First-principles data

Within MACE-MPA-0 (machine-learned potential), Sc3Ru2Ni in P4/mmm is found to have a C44 of 43.24 GPa, a ν_H of 0.305, a polycrystalline longitudinal sound velocity of 5.572 km/s, a polycrystalline shear wave velocity of 2.951 km/s and a Debye temperature (elastic) of 386.2 K.
In3Bi3Se8 in R-3m was studied in r2SCAN+SOC, where its average DOS within approximately ±0.4 eV of the Fermi level equals 0.298 states/eV per atom.
Within r²SCAN, a neutral native Si interstitial (Siᵢ) in ZrNbSi₂As₂ in P4mm, no. 99 (24-atom host supercell, chemical potentials taken from the elemental phases) is found to have a ΔE_f of 2.91 eV.
Within HSE06, CeIrSb in Pnma, no. 62 is found to have a calculated E_gap of 0.00 eV.
β-Ta₂N was studied in HSE06, where its average DOS within approximately ±0.4 eV of the Fermi level equals 0.279 states/eV per atom.
Within LDA, the (11-20) surface of Ba2AgAuAs2 in P-6m2 (9.1 Å film) is found to have a calculated E_gap of 0.39 eV.
Within OFR2, Be₁₂W in I4/mmm, no. 139 is found to have an average DOS within approximately ±0.4 eV of the Fermi level of 0.148 states/eV per atom.
MgCo₂AsP in Fmm2, no. 42 was studied in PBEsol, where its bulk modulus equals 142 GPa.
Within vdW-DF-C09, a neutral Ba-site vacancy (V_Ba) in BaIrNiAs₂ in I4̄m2, no. 119 (25 atoms per supercell) is found to have an average DOS within approximately ±0.4 eV of the Fermi level of 0.766 states/eV per atom.
Ta incorporated on the Cr sublattice (Ta_Cr) in A15 Cr₃Si (1 out of 24) was studied in LDA, where its average DOS within approximately ±0.4 eV of the Fermi level equals 0.687 states/eV per atom.
Within PBEsol+DMFT, FeCo₃Ga₂ in P3̄m1, no. 164 is found to have a maximum PM-phase persistent d-shell moment of 2.558 μ_B and a largest instantaneous d-electron local moment of 2.765 μ_B.
Within SevenNet-0 (machine-learned potential), a (101)-oriented surface of CaLaCo₄P₄ in P4/mmm, no. 123 (7.1 Å thin film) is found to have a surface energy σ of 0.85 J m⁻².